Computed values

NbCu2 [I4/mmm], (100) surface, 5.4 Å film
functional: r²SCAN+SOC
surface formation energy: 2.33 J/m^2

In6GaSb7 [P1], neutral Sb vacancy (site 1 of 7), 28-atom cell, from the pure elements
functional: r2SCAN
remark: doubtful: it includes the strain energy of another functional's geometry
formation energy: 2.62 eV

ordered In0.125Ga0.375Al0.5P [R3m], neutral antisite gallium on the aluminum sublattice (site 2 of 4), 48-atom host supercell, chemical potentials taken from the elemental phases
functional: PBEsol
formation energy: 0.34 eV

Ba2LaPd4Sn3 [C222], Ca substituting for Ba, 1 in 6
functional: optPBE-vdW
density of electronic states g(E) within roughly 0.4 eV on either side of the Fermi level: 0.606 states/eV per atom

C2 Nb1 Ta2 W1 [P3m1], neutral tantalum-site vacancy (site 1 of 2), supercell size: 24 atoms
functional: r2SCAN
density of electronic states g(E) within roughly 0.4 eV on either side of the Fermi level: 0.357 states/eV per atom

Mo1 N6 Ta1 W4 [P-6m2], neutral nitrogen-site vacancy (next to 3 Mo and 3 W), supercell size: 48 atoms
functional: r2SCAN
density of electronic states g(E) within roughly 0.4 eV on either side of the Fermi level: 0.427 states/eV per atom

TiMnIr2Co2Al2 [P-4m2]
functional: r2SCAN
density of electronic states g(E) within roughly 0.4 eV on either side of the Fermi level: 0.237 states/eV per atom
spin polarization around the Fermi energy: 53.02 %
maximum local spin moment: 3.435 μB

Ti8Co6PdPt [P2/m]
functional: MACE-MPA-0 (machine-learned potential)
elastic-constant Debye temperature T_D: 211.1 K

Ca2 N5 W2(1 1 0) surface [C2/m], film thickness 14.0 Å
functional: r²SCAN+SOC
EA: 1.66 eV

ordered InP0.4Sb0.6 [Cm], neutral phosphorus-site vacancy (site 1 of 2), 40-atom host supercell, chemical potentials taken from the elemental phases
functional: r2SCAN
remark: doubtful
formation energy: 2.11 eV

Pb2 Se1 Sr1 Te2 [C2]
functional: r2SCAN
E_form: -1.07 eV atom⁻¹

Cu1 Ga1 La1(10-10) surface [P-62m], film thickness 12.2 Å
functional: BEEF-vdW
workfunction: 3.00 eV

Bi3 S8 Sb1 [Cm]
functional: HSE06+D3
average distance between Bi and its 5 nearest neighbours: 2.772 Å
average distance between Sb and its 5 nearest neighbours: 2.697 Å

Cu1 Ir3 Zn4(1 0 0) surface [I4/mmm], film thickness 10.5 Å
functional: SG4
workfunction: 4.92 eV

Ca1 Mg6 Y1 [P4/mmm], lithium-for-magnesium substitution (site 1 of 2), site fraction 1/24
functional: HSE06
remark: doubtful: it includes the strain energy of another functional's geometry
energy of substitution: 0.20 eV

cation-ordered rocksalt lithium orthoniobate
functional: HSE06
theoretical widest gap in the density of states around E_F: 5.521 eV
theoretical gap between the highest occupied and lowest unoccupied levels: 5.521 eV

manganese tetraboride (MnB4) [Pnnm]
functional: PBEsol
lattice parameter a: 4.566 Å
lattice constant b: 5.333 Å
lattice parameter c: 2.918 Å
density ρ: 4.589 g/cm³
mean nearest-neighbour distance: 1.769 Å
shortest interatomic contact: 1.710 Å
measured: MnB4 (monoclinic): density 4.45 g/cm³ (theoretical density)

Ni1 Ta1(0 0 1) surface [P4/nmm], film thickness 5.8 Å
functional: WC
workfunction: 3.81 eV

LiCo2O4 [Fd-3m], neutral O vacancy, 28-atom cell
functional: HSE06
net spin magnetisation per cell: 2 μB
maximum local spin moment: 1.623 μB

In4 O9 P1 Zn4 [Cm], two solute atoms far from each other
functional: HSE06
remark: doubtful: the moment doesn't fit the electron count, so bands are partly filled on this k-mesh
net spin magnetisation per cell: 1.5 μB
maximum local spin moment: 0.481 μB

Mg1 Se1 Si1 Te3 Tl2 [Cm]
functional: AM05
E_form: -0.45 eV atom⁻¹

Au7 Zn1 [Fm-3m], indium-for-zinc substitution, site fraction 1/4
functional: MS-B86bl
density of electronic states g(E) within roughly 0.4 eV on either side of the Fermi level: 0.315 states/eV per atom

Au3 Cu8 [C2/m]
functional: PET-OMat-S (machine-learned potential)
E_form: -0.04 eV atom⁻¹

Rb2FeSe2O6 [R-3m], neutral Se vacancy, 44-atom cell
functional: HSE06
theoretical gap between the highest occupied and lowest unoccupied levels: 1.211 eV
net spin magnetisation per cell: 20 μB
maximum local spin moment: 4.243 μB